Calculated properties

Crystal, Space group, Case, Functional, Remark, Surface energy [J/m²], lab value
(111)-oriented L12 MnZn3 surface, No. 221, 8.8-Å-thick slab, optB86b-vdW, not the ground state; doubtful: it includes the strain energy of another functional's geometry, 1.40, -
dhcp Co, P63/mmc, "(0001) surface, 14.1 Å film", EAM (force field), -, 2.31, "Co (Fm-3m): mean surface energy = 1.95 J/m² (solid-vapour, near melting point)"
(010)-oriented TiCoNi2Si2 surface, No. 26, 6.8-Å-thick slab, DFT-LDA, -, 2.61, -
(001)-oriented NiAl2 surface, No. 71, 4.0-Å-thick slab, DFT-LDA, doubtful: it includes the strain energy of another functional's geometry, 1.91, -